1. Ba16 Ge1 Hf3 O48 Ti12 (I4mm): HSE06 hybrid DFT theoretical band gap 3.64 eV
2. spinel Mg2GeO4: r2SCAN meta-GGA theoretical band gap 4.04 eV; vs measured: Mg2GeO4 (spinel, Fd-3m): optical gap = 5.1 eV (film, spectroscopic ellipsometry)